First-principles data

wurtzite GaN (space group P63mc), interstitial Rh, charge +1, spin 1, about C3v symmetry by PBEsol on HSE06 geometries → total spin-up minus spin-down population of the Ga atoms 0.13 electrons, total spin-up minus spin-down population of the N atoms 0.63 electrons, total spin-up minus spin-down population of the Rh atoms 1.24 electrons
β-Ga2O3 (space group C2/m, no. 12), N–Li complex (N_O–Li_Ga), q = 0, S = 1/2, O site (3 Ga neighbors, d_avg = 1.91 Å) and Ga site (6 O neighbors, d_avg = 2.00 Å), point group ~C1 by r2SCAN on HSE06 geometries → total spin-up minus spin-down population of the Ga atoms 0.00 electrons, total spin-up minus spin-down population of the Li atoms 0.00 electrons, total spin-up minus spin-down population of the N atoms 0.71 electrons, total spin-up minus spin-down population of the O atoms 0.29 electrons
zinc-blende GaP, Tc on Ga's site, charge -1, spin 1/2, about C3v symmetry by r2SCAN on HSE06 geometries → total spin-up minus spin-down population of the Ga atoms 0.21 electrons, total spin-up minus spin-down population of the P atoms 0.30 electrons, total spin-up minus spin-down population of the Tc atoms 0.50 electrons